First-principles data

crystal; space group; case; method; remark; E_form [eV]
Pt3RuZr2Si4; P-4m2, no. 115; neutral point defect Ru_Pt (4-fold site), 30-site supercell, all Δμ = 0 relative to the elemental phases; r2SCAN+D3(BJ)-ATM; -; 1.1
Cu3PdLa2As4; P-4m2, no. 115; neutral point defect O_i, 30-site supercell, all Δμ = 0 relative to the elemental phases; SevenNet-0 (machine-learned potential); -; -2.0
InPd14Zr; P4/mmm, no. 123; neutral point defect In_Pd (site 3 of 5), 32-site supercell, all Δμ = 0 relative to the elemental phases; LDA; doubtful: it includes the strain energy of another functional's geometry; -2.0
Ga3In2AsSb4; Cm, no. 8; neutral point defect Ga_In (next to 3 As and 1 Sb), 30-site supercell, all Δμ = 0 relative to the elemental phases; r2SCAN; -; 0.1
Li2RbSbSe4; I-42m, no. 121; neutral point defect Kr_i, 64-site supercell, all Δμ = 0 relative to the elemental phases; HSE06; doubtful: it includes the strain energy of another functional's geometry; 1.5
Ga4N2PAs; Cm; neutral N-on-P antisite, 32-atom cell, from the pure elements; HSE06; doubtful: it includes the strain energy of another functional's geometry; 0.1
CoRuSrO6; P312, no. 149; neutral point defect H_i, 27-site supercell, all Δμ = 0 relative to the elemental phases; PBEsol; -; -1.1
Mg3Y3PdCuGa; P3; neutral Ga-on-Mg antisite, 27-atom cell, from the pure elements; r2SCAN; -; -0.8
TaZr2S6; -; neutral point defect V_S (next to 2 Ta and 1 Zr) in a sheet, 27-site supercell, all Δμ = 0 relative to the elemental phases; PET-MAD-S 1.6 (machine-learned potential); -; 2.7
In4CuAg; Cccm, no. 66; neutral point defect V_In (site 1 of 2), 36-site supercell, all Δμ = 0 relative to the elemental phases; r2SCAN; -; 0.7
Cs2CaSe2; C2/c; neutral O interstitial, 30-atom cell, from the pure elements; N12; doubtful: it includes the strain energy of another functional's geometry; -1.4
La2GeS5; Pbam; neutral Li interstitial, 32-atom cell, from the pure elements; r2SCAN+rVV10; doubtful: a reported test of magnetic order or of stability may not show what is said of it; -1.7
BiPt9Hf2; P4/mmm, no. 123; neutral point defect V_Pt (site 3 of 4), 24-site supercell, all Δμ = 0 relative to the elemental phases; OFR2; doubtful: it includes the strain energy of another functional's geometry; 2.1
Cd6HgS5Se2; R3m; neutral Cd vacancy (site 6 of 6), 42-atom cell, from the pure elements; PET-MAD-S 1.6+D3(BJ) (machine-learned potential); -; 4.2
Sr2H3B5O11; C2; neutral B vacancy (site 1 of 3), 42-atom cell, from the pure elements; PBEsol; -; 11.0
Ga4P3As; Pm, no. 6; neutral point defect As_i, 32-site supercell, all Δμ = 0 relative to the elemental phases; HSE06; doubtful: it includes the strain energy of another functional's geometry; 4.3